DFT results

B2GP-PLYP-D3(BJ)//ωB97X-D3(BJ) run on gas-phase reaction e + MoF3 → MoF2 + F⁺ + 2e (remark: not checked against measurements) finished: minimum energy thermochemically required for the reaction at 0 K = 22.80 eV
ωB97M-V/SMD//B3LYP-D4 with no outer waters run on aqueous conversion of [In(C5H7NO4)(H2O)3]⁺ (distorted octahedral, singlet, ligand bound by 1 amine N and 2 carboxyl O) to [In(C5H8NO4)(OH)(H2O)3]⁺ (trigonal bipyramidal, singlet, ligand bound by 1 carboxyl O, protonated at amine N), balanced by liquid water; ligand, in any protonation state: L-glutamate (remark: not checked against measurements) finished: standard Gibbs energy difference (products − reactants) at 25 °C = 24.9 kJ mol⁻¹
RPBE run on Cl at the asymmetric 61.9° grain boundary (1 -5 5)/(-7 -1 1) (Σ17) in fluorite CoSi2, lowest-energy solute arrangement identified, 3.96 per nm² (remark: not checked against measurements; the solute changed the boundary's structure; a lower structure may exist) finished: average ΔE_seg per solute relative to the lowest-energy bulk site in CoSi2 (negative values favor segregation) = -4.33 eV
harmonic transition-state theory on RPBE//rev-vdW-DF2 run on the reaction MoOBr3* → MoBr3* + O* on Mo(110) precovered with 8.0 O per nm², 1.12 nm² cell (remark: the layer rearranges into a higher form than its reference, and a lower one may exist; the barrier may be far too high, as the top wasn't joined to the reactant; no saddle, as the path falls straight to the products; may be too fast, as any rise to the separated fragments isn't counted) finished: log10 k_fwd (s⁻¹) at 200 °C = 6.4, log10 k_fwd (s⁻¹) at 300 °C = 7.4, log10 k_fwd (s⁻¹) at 400 °C = 8.1
DFT-LDA run on wurtzite Ga0.75Sc0.25N doped with 12.5% Lu on the cation sites, zero pressure, one Ga30Sc12Lu6N48 SQS (remark: not checked against measurements) finished: squared thickness-mode coupling factor k_t² = 18.1 %
HSE06 hybrid DFT run on defect complex of an oxygen vacancy and an added hydrogen atom near the a-SiO2/a-InGaZnO4 heterointerface (model 2), d_int = 0.4 Å (in a-SiO2, from interface #1) (remark: one site in one model; includes a wider rearrangement of the stack; not checked against measurements) finished: dissociation energy for release of a free H atom, defect charge q = +1 in both initial and final states = 3.89 eV, dissociation energy for release of a free H atom, defect charge q = 0 in both initial and final states = 0.85 eV, energy released on binding a free H atom, with the Fermi level at the conduction-band minimum of amorphous InGaZnO4 = 2.65 eV
transition-state theory with Eckart tunneling on ωB97M-V//ωB97X-D3(BJ) run on gas-phase reaction Al(CH3)3 + SiH(OSiH3)3 → Al(Si(OSiH3)3)(CH3)2 + CH4, second reactant: a molecular model of a hydride; surface modeled: silica (remark: not checked against measurements) finished: log10 of the high-pressure-limit rate constant (cm³ molecule⁻¹ s⁻¹) at 100 °C = -34.9, log10 of the high-pressure-limit rate constant (cm³ molecule⁻¹ s⁻¹) at 200 °C = -30.7, log10 of the high-pressure-limit rate constant (cm³ molecule⁻¹ s⁻¹) at 300 °C = -27.9, log10 of the high-pressure-limit rate constant (cm³ molecule⁻¹ s⁻¹) at 400 °C = -25.9
ωB97M-V/SMD//B3LYP-D4 run on HF-mediated Si–N bond cleavage in the Si(NH2)2F-NHSiH3 cluster model of SiN_x in water, with 6 extra explicit water molecules and 1 M etchant, via an associative route (remark: this method missed its lab check) finished: electronic energy of the sixth intermediate relative to the separated reactants (adduct) = -130.3 kJ/mol, electronic energy of the seventh transition state relative to the separated reactants (Si-N breaks) = -111.8 kJ/mol, electronic energy change from the isolated reactants to the product complex = -189.2 kJ mol⁻¹
scalar-relativistic MP2 run on an isolated pair of neutral O and Lu atoms, lowest electronic state found, classical scattering by the repulsive part of the potential, by centre-of-mass energy (remark: not checked against measurements) finished: transport cross-section σ_tr at E = 100 eV = 2.65 Å², transport cross-section σ_tr at E = 300 eV = 1.68 Å², transport cross-section σ_tr at E = 1000 eV = 0.891 Å², transport cross-section σ_tr at E = 3000 eV = 0.434 Å²
HSE06-D3(BJ)//r2SCAN+rVV10 with a ωB97M-V cluster correction run on Ge(100)-(2×1), with one Cl on each dimer atom, etch step (*Ge)2(*GeCl)GeCl + Br2(g) → (*Ge)2GeBrCl + *GeBrCl (Br2 breaking the Ge-Ge dimer bond), 1.28 nm² cell (remark: not checked against measurements) finished: reactant adsorption energy (negative if bound) = -0.22 eV, relative energy of the product (separated reactants = 0) = -0.91 eV
r2SCAN meta-GGA run on a-InGaZnO (In:Ga:Zn = 5:1:6), In atom (neighbours O at 2.07, 2.15, 2.17, 2.20, 2.28 and 2.30 Å; nearest metal Zn at 2.90 Å; 3.91 Å from the defect) at interstitial H (charge 0; as H on metal; nearest metals Zn at 1.6 Å, Zn at 1.8 Å, Zn at 2.4 Å, Zn at 3.2 Å and Zn at 3.3 Å) (remark: a learned potential made the glass; the structure isn't a minimum in HSE06; this method's Ga and In couplings were 30 to 70% too small in two measured radicals; the isotropic part lacks core polarization; this form is never the stable one in HSE06) finished: ¹¹⁵In isotropic hyperfine coupling constant = -39.9 MHz, ¹¹⁵In hyperfine coupling tensor principal component (smallest in magnitude) = -39.5 MHz, ¹¹⁵In HFCC (intermediate-magnitude principal component) = -39.9 MHz, A_max(¹¹⁵In) (hyperfine principal value of largest magnitude) = -40.3 MHz
HSE06 ΔSCF on r2SCAN+rVV10 geometries run on dehydrated a-SiO2 (strained, exposed Si sites, 1.4 free OH nm⁻²), surface O atom (bonded to 2 Si, and to Hf of the adsorbate; 2.4 Å below the adsorbate-free surface's top heavy atom) beside reacted Hf(OMe)4 (split into C3H9HfO3 (on O and Si) and CH3O (on Si)), adsorbed at a surface density of 0.69 × 10¹⁴ per cm² (remark: its lab check passed, but had no case like this; one small patch, and a learned potential made the glass; the surface is metastable, as it has a lower form; other products may be lower) finished: O 1s XPS binding energy referred to the vacuum level of the surface before adsorption and calibrated to a single measured peak = 538.46 eV, O 1s binding energy shift relative to the substrate peak = 0.30 eV
CCSD(T)//PBE0-D3(BJ) run on gas-phase reaction HfCl4 + HF → HfFCl3 + HCl finished: 298 K reaction enthalpy = -25.0 kJ mol⁻¹
DFT-LDA run on a (100) superlattice of rutile TiO2 and HfO2, 5 and 1 cation planes in turn, stress-free, space group P2/m, the ideal rutile cell's axes (remark: the same calculation in r2SCAN+rVV10 missed its lab check; the rutile cell can't hold a distortion that may lower it; functionals disagree on whether it's polar; undoped rutile TiO2 comes out much too soft) finished: soft-mode frequency along the a axis = 137 1/cm, soft phonon frequency for polarization along b = 133 1/cm, frequency of the c-polarised soft phonon = 21 1/cm, soft-mode dielectric strength normalised to the sum over all polar phonons (E ∥ a) = 0.17, soft-mode fraction of the ionic dielectric constant along b = 0.22, relative contribution of the soft mode to the lattice dielectric constant along c = 0.98
HSE06 on r2SCAN geometries run on a-InGaZnO (In:Ga:Zn = 2:1:2), In atom (neighbours O at 2.09, 2.12, 2.13, 2.18, 2.18 and 2.26 Å; nearest metal Ga at 2.89 Å; 6.94 Å from the defect) at an O vacancy holding one H (charge 0; as H on metal; the missing O was bonded to 2 In and 2 Zn; nearest metals Zn at 1.9 Å, In at 2.1 Å, In at 2.3 Å, Zn at 2.4 Å and Ga at 2.7 Å) (remark: not checked against measurements; a learned potential made the glass; it may ionize in a larger cell; this method's Ga and In couplings were 30 to 70% too small in two measured radicals; the isotropic part lacks core polarization; this form is never the stable one in HSE06) finished: ¹¹⁵In isotropic hyperfine coupling constant = 50.3 MHz, ¹¹⁵In hyperfine coupling tensor principal component (smallest in magnitude) = 49.8 MHz, ¹¹⁵In HFCC (intermediate-magnitude principal component) = 50.0 MHz, A_max(¹¹⁵In) (hyperfine principal value of largest magnitude) = 51.3 MHz
ωB97X-D3(BJ) run on saddle point for gas-phase formation of W(SiCl2F)F5 from WF6 and SiCl2 by insertion, singlet pathway finished: interatomic distance R(W-F) of the cleaving bond = 1.90 Å, Mayer bond index of the breaking W···F bond = 0.84, length of the forming W–Si bond = 3.22 Å, BO_Mayer(W–Si) of the forming bond = 0.20, length of the forming Si–F bond = 2.38 Å, BO_Mayer(Si–F) of the forming bond = 0.14